| Compound | Symmetry | Case | Theory | Remark | Result |
|---|---|---|---|---|---|
| MnZn₃ | #62 | - | r2SCAN | - | net magnetic moment μ 0.00 μB/atom |
| SnGeSeS | #11 | (001) slab | r2SCAN+rVV10 | - | E_surf 0.23 J/m² |
| BaCa₂Zn₄ON₄ | #166 | - | r2SCAN | - | B0 121 GPa |
| Cs₂PbSi | #112 | - | HSE06 | - | net magnetic moment μ 0.00 μB/atom |
| Au₆Sn₇Si₃P₁₂ | #35 | - | r2SCAN+rVV10 | - | crystallographic density Dx 7.01 g cm⁻³; decomposition energy (negative if stable) 45 meV/atom; cohesive energy Ec 3.81 eV atom⁻¹ |
| Tl₂Mg₂(SO₄)₃ langbeinite | - | start: r²SCAN | GW (G0W0@r2SCAN) | - | theoretical electronic band gap 7.97 eV |
| Al₁₀Si₂O₁₉ | #6 | - | r2SCAN | - | LTC in the direction of easiest heat flow at 300 K from the phonon Boltzmann equation at the r2SCAN level 35.48 W m-1 K-1; r2SCAN lattice thermal conductivity to linear CTE ratio κL/α at 300 K 5.83 MW/m |
| BaOs2B2 | I4/mmm | - | r2SCAN | the magnetic order is undecided | net magnetic moment μ 0.06 μB/atom |
| CoGa | #166 | - | r2SCAN | - | B0 171 GPa |
| Mg₂IrAuSb₂ | #115 | - | r2SCAN+rVV10 | - | modulus of rigidity (G) 38 GPa; E 102 GPa |
| ErZrRu₂ | #225 | - | r2SCAN+U | - | modulus of rigidity (G) 81 GPa; E 207 GPa |
| CsBaVO₄ | #19 | (001) slab | r2SCAN | - | E_surf 0.44 J/m² |
| NaSnN | #160 | - | HSE06+D3 | - | theoretical electronic band gap 2.06 eV |
| Cu₂Ta₃NbO₁₁ | #9 | - | r2SCAN+U | - | theoretical minimum direct band gap 1.97 eV |
| NaCa2N | P-3m1 | - | r2SCAN+rVV10 | - | enthalpy of formation -0.69 eV atom⁻¹ |
| Cu₂ZnMn₅Te₈ | #115 | - | r2SCAN | - | B0 46 GPa |